First-principles data

ZnSnAsSb in Cc / SG4 / formation enthalpy: -0.04 eV per atom
MgZr2Ir3 in P4/mmm, Ru_Ir (next to 6 Ir, 4 Mg and 4 Zr), 1 out of 12 / optB88-vdW / electronic DOS in a window of about ±0.4 eV centered on the Fermi energy: 0.507 states/eV per atom
Al4As3Sb in Cm / PBEsol / Hill shear modulus: 34.86 GPa / Young's modulus (Voigt–Reuss–Hill average): 89.00 GPa / ν_H: 0.276 / Vickers hardness predicted by an empirical model: 5.264 GPa
Ni3Au2CuSn6 in P-31m / SevenNet-l3i5 (machine-learned potential) / minimum optical phonon frequency ω_min at the Γ point (imaginary modes negative): 51.59 cm⁻¹
Zr3TiS8 in R-3m, atomically thin sheet, thickness of 3 layers / HSE06+D3 / EA: 5.47 eV
InGaN2 in Cc, Cd_In (site 1 of 2), 1 out of 12 / r2SCAN (remark: doubtful: the moment doesn't fit the electron count, so bands are partly filled on this k-mesh) / net spin magnetic moment per cell: 0.529 μ_B / largest local spin magnetic moment μ_spin: 0.125 μ_B
CdSiN2(010) slab in Pna2_1, 16.7 Å thin film / r2SCAN / computed lowest direct bandgap: 2.155 eV
LaCuGa in P31m, V_Cu[0] (next to 3 Ga and 6 La), 27-atom supercell / r2SCAN / electronic DOS in a window of about ±0.4 eV centered on the Fermi energy: 0.564 states/eV per atom
Ru5Ir2Ni3 in P3m1 / vdW-DF2 (remark: doubtful: it includes the strain energy of another functional's geometry) / formation enthalpy: 0.18 eV per atom
Ba6SiGeO2 in I-42m / r2SCAN / V/N: 30.8 Å3/atom
ZrHf2Se3S3 in Cm / HSE06+D3(BJ) (remark: doubtful) / conduction-band effective mass: 0.56 m_0
ZrRuAl in P31m, Sn_Al, 1 out of 9 / HSE12 / electronic DOS in a window of about ±0.4 eV centered on the Fermi energy: 0.476 states/eV per atom
Mg3Cd3Se2Te4 in P3m1, Na_Mg (site 2 of 3), 1 out of 9 / r2SCAN / substitutional energy: 1.59 eV
GdNbO4 in C2/c / HSE06 / net magnetization: 1.17 μ_B/atom
AuAgSn4 in C2/m, Ga_Sn, 1 out of 16 / PBEsol / substitutional energy: 0.06 eV
HgP2(001) slab in P4_32_12, 9.8 Å thin film / SevenNet-l3i5 (machine-learned potential) / surface energy per unit area: 0.19 J/m²
La2Pd4P3 in I-4m2, (100) surface, 8.3 Å film / r2SCAN / average nearest-neighbor distance: 2.531 Å / distance between the top and bottom atomic planes of the slab: 6.714 Å / shortest interatomic distance d_min: 2.313 Å
YAl, slab model of the (001) surface, around 11 angstroms thick, outermost aluminum swapped out for gallium / HISS / computed bandgap: 0.00 eV
Pb8Sn2Se6Te3S in Pm / HSE06 (remark: doubtful: it includes the strain energy of another functional's geometry) / mixing energy relative to Pb4SnSe3Te2 and Pb4SnSe3S2 in the R3m structure: 7.477 meV atom⁻¹
Pb4SSe3 in Pmm2, Se_i[0], pure-element reservoirs, 32-atom supercell / HSE06 (remark: doubtful: it includes the strain energy of another functional's geometry) / E_form: 1.89 eV
Ag25Ge2 in R-3m, distant dopant pair / GFN1-xTB (tight binding) (remark: doubtful: the run may have ended in a false, metastable or unconverged electronic or spin state) / defect–defect interaction energy (negative if attractive): -4.808 eV
AgInP2Se6 in P-31c, atomically thin sheet, 1-layer / mBEEF / conduction-band effective mass: 0.28 m_0
tetragonal AgInS2, Cr_In, 1 out of 10 / PBEsol / substitutional energy: 1.01 eV
Ta3Mo5 in Cmmm, Mo_Ta[0] (site 2 of 2), 32-atom supercell / r2SCAN / mean radial shift ⟨Δr⟩ of the defect's first neighbours (negative if inward): -0.023 Å / greatest distance moved by any host atom: 0.025 Å
CaMnF6(100) slab in C2/m, 11.7 Å thin film / HSE06 / average nearest-neighbor distance: 1.849 Å / distance between the top and bottom atomic planes of the slab: 11.50 Å / shortest interatomic distance d_min: 1.729 Å
Sc2ZnN in Cmcm / MACE-MPA-0 (machine-learned potential) (remark: without LO-TO splitting) / highest Γ-point phonon frequency: 385 cm⁻¹
AuAlSeS in Cm / PBEsol / Hill shear modulus: 24.98 GPa / Young's modulus (Voigt–Reuss–Hill average): 67.56 GPa / maximum phonon frequency at Γ (simulation cell): 445.3 cm⁻¹ / mixing energy relative to AuAlS2 and AuAlSe2 in the R-3m structure: 5.901 meV atom⁻¹ / ν_H: 0.352 / aggregate compressional wave velocity V_P: 4.039 km s⁻¹
MnCo5(110) slab in P4/mmm, 3.4 Å thin film / r2SCAN / work function: 4.41 eV
InAl3N2As2 in P3m1 / PBEsol / formation enthalpy: -0.30 eV per atom
YScIn2N4 in P2/m, Y_Sc[0], 32-atom supercell / HSE06 / computed widest gap in the density of states around E_F: 2.949 eV / computed energy separation between the highest filled and lowest empty states: 2.949 eV
CdHg3ZnTe5(11-20) slab in R3m, 9.1 Å thin film / r2SCAN / ionization energy: 5.27 eV
YAuCuIn in F-43m, (110) surface, 9.5 Å film / r2SCAN / electronic DOS in a window of about ±0.2 eV centered on the Fermi energy: 0.554 states/eV per atom